- colquiriite LiCAF: DFT-r2SCAN bulk modulus 75 GPa
- chalcopyrite zinc silicon nitride: DFT-r2SCAN bulk modulus 217 GPa